DFT results

[r²SCAN] LaPd3Si (space group Imma): E_form = -0.83 eV atom⁻¹